First-principles data

With r2SCAN meta-GGA, we obtain for the (110) Ti₄CO surface (space group I4₁md) (film thickness 9.9 Å) a work function Φ of 3.38 eV.
With GGA-PBEsol, we obtain for the (101̄0) Nb₂IrAl₃ surface (space group P6₃/mmc) (film thickness 8.9 Å) a work function Φ of 3.98 eV.
Calculations on the (101) CoPd₄Al₅ surface (space group P4/mmm) (film thickness 8.7 Å) with r2SCAN meta-GGA (remark: doubtful) yield a work function Φ of 4.19 eV.
With HSE06 hybrid DFT, we obtain for the (101̄0) BaRh₂Sb surface (space group R3̄m) (film thickness 6.5 Å) a work function Φ of 3.62 eV.
Calculations on the (100) Fe₃Ir₈ surface (space group C2/m) (film thickness 8.1 Å) with HISS (remark: doubtful) yield a work function Φ of 4.88 eV.
With r2SCAN meta-GGA, we obtain for the (101) Ti₅MoRu₄ surface (space group P4/mmm) (film thickness 12.0 Å) a work function Φ of 3.67 eV.
Calculations on the (010) Nb₂Te₃ surface (space group C2/m) (film thickness 7.3 Å) with HSE06 hybrid DFT yield a work function Φ of 4.68 eV.
Calculations on the (100) Ni₃Cu₂Ga surface (space group Cmmm) (film thickness 11.0 Å) with r2SCAN meta-GGA yield a work function Φ of 4.80 eV.
With GGA-PBEsol, we obtain for the (112̄0) SrRhAs surface (space group P6₃/mmc) (film thickness 8.3 Å) a work function Φ of 3.53 eV.
With GGA-PBEsol, we obtain for a (0001)-oriented slab of Mn₃Co (about 8 Å thick, with ruthenium in place of the outermost cobalt) a work function Φ of 5.12 eV.
With r2SCAN meta-GGA, we obtain for the (110) MnFe₂B surface (space group I4̄) (film thickness 11.8 Å) a work function Φ of 4.03 eV.
With HSE06+D3(BJ), we obtain for a freestanding sheet of VSiTe (space group P4/nmm) (layer number N = 1) a work function Φ of 4.51 eV.
Calculations on the (100) Pd₄AuSn surface (space group C2/m) (film thickness 16.7 Å) with HSE06 hybrid DFT yield a work function Φ of 4.51 eV.
With GGA-PBEsol, we obtain for the (100) surface of SrMnRhGe2 (space group I-4m2) (8.2 Å film) a work function Φ of 3.70 eV.
With DFT-LDA, we obtain for the (001) CrNi₄ surface (space group I4/m) (film thickness 5.2 Å) a work function Φ of 4.74 eV.
With HSE06 hybrid DFT, we obtain for the (101̄0) Fe₃Al surface (space group P6₃/mmc) (film thickness 8.8 Å) a work function Φ of 4.39 eV.
With DFT-LDA, we obtain for the (100) Ag₄In₅ surface (space group C2/m) (film thickness 15.0 Å) a work function Φ of 4.38 eV.
Calculations on the (112̄0) PdPtGe surface (space group P3m1) (film thickness 8.1 Å) with HSE06 hybrid DFT yield a work function Φ of 4.72 eV.
Calculations on the (112̄0) TiCuAl₂ surface (space group R3̄m) (film thickness 5.6 Å) with HSE06 hybrid DFT yield a work function Φ of 3.92 eV.
With r2SCAN meta-GGA, we obtain for a (100)-oriented slab of BaRh₂GeP (about 8 Å thick, with ruthenium in place of the outermost rhodium) a work function Φ of 4.02 eV.
With optPBE-vdW, we obtain for the (100) Ir₂Co surface (space group C2/m) (film thickness 9.3 Å) a work function Φ of 5.35 eV.
Calculations on the (010) HfNb₂P surface (space group Cmcm) (film thickness 9.8 Å) with TM yield a work function Φ of 3.85 eV.
With optB88-vdW, we obtain for the (11-20) surface of BaLa2Pt (space group R-3m) (10.6 Å film) a work function Φ of 1.73 eV.
Calculations on the (110) Ti₂Ag₃ surface (space group P4/nmm) (film thickness 9.4 Å) with r2SCAN meta-GGA yield a work function Φ of 4.24 eV.